Q: What does BEEF-vdW give for discandium carbide (Sc2C) (space group P63mc)?
A: The density of states within about 0.2 eV of the Fermi level is 0.840 states/eV per atom.

Q: What does LDA give for Al2In2N2PAs (space group Pmm2) (+2% biaxial strain in the (100) plane)?
A: The density of states within about 0.2 eV of the Fermi level is 0.154 states/eV per atom, the energy relative to the unstrained cell is 6.144 meV/atom and the mean in-plane stress, positive in tension is 2.951 GPa.

Task: estimate the r²SCAN result for Mo6Sn2O (space group P-3m1).
Answer: density of states within about 0.2 eV of the Fermi level 0.603 states/eV per atom

Q: What does PBEsol+SOC give for Mn1 Pd5 (space group Cmmm)?
A: The density of states within about 0.2 eV of the Fermi level is 1.151 states/eV per atom, the largest spin moment on one atom is 3.891 μB and the largest orbital moment on one atom, in size is 0.013 μB.

Q: What does MS-B86bl give for NiAs-type SnCu (space group P63/mmc) (-1% biaxial strain in the (0001) plane)?
A: The density of states within about 0.2 eV of the Fermi level is 0.321 states/eV per atom, the mean Fermi velocity is 11.68 10⁵ m/s, the energy relative to the unstrained cell is 3.278 meV/atom and the mean in-plane stress, positive in tension is -1.722 GPa.

Task: estimate the PBEsol result for Al1 Mg1 Y4 Zn2 (space group R-3m).
Answer: density of states within about 0.2 eV of the Fermi level 1.009 states/eV per atom, shear modulus (Hill average) 31.18 GPa, Young's modulus (Hill average) 79.57 GPa, elastic constant C11 114.4 GPa, elastic constant C12 38.87 GPa and elastic constant C13 24.88 GPa

Q: What does LDA give for Al1 Ba1 Pd1 Zn1 (space group R3m)?
A: The density of states within about 0.2 eV of the Fermi level is 0.727 states/eV per atom and the mean Fermi velocity is 4.926 10⁵ m/s.

Q: What does HSE12 give for W4C3 (space group R3m)?
A: The density of states within about 0.2 eV of the Fermi level is 0.363 states/eV per atom.

Task: estimate the HSE06 result for C1 Ga2 Ti6 (space group P4/mmm).
Answer: density of states within about 0.2 eV of the Fermi level 0.629 states/eV per atom, shear modulus (Hill average) 88.16 GPa, Young's modulus (Hill average) 220.3 GPa, elastic constant C11 277.7 GPa, elastic constant C12 84.60 GPa and elastic constant C13 96.05 GPa

Task: estimate the AM05 result for Cr1 Sn2 (space group P6222) (remark: not the ground state).
Answer: density of states within about 0.2 eV of the Fermi level 0.818 states/eV per atom, spin polarisation near the Fermi level -1.60 % and largest spin moment on one atom 3.404 μB

Task: estimate the HSE06 result for As1 B3 Bi4 In2 (space group R3m).
Answer: density of states within about 0.2 eV of the Fermi level 0.314 states/eV per atom

Task: estimate the PBEsol result for PdCo3GeSi3 (space group R3).
Answer: density of states within about 0.2 eV of the Fermi level 0.436 states/eV per atom, shear modulus (Hill average) 84.18 GPa, Young's modulus (Hill average) 222.1 GPa, elastic constant C11 315.5 GPa, elastic constant C12 144.7 GPa and elastic constant C13 147.1 GPa